Calculated properties

SevenNet-0 (machine-learned potential) gives ordered MnNi₆In₀.₅Ga₀.₅ (#139) an E_f of -0.11 eV/atom.
r²SCAN predicts that HfZrSeTe3 (Cm) (remark: doubtful: it includes the strain energy of another functional's geometry) has an E_f of -1.15 eV/atom.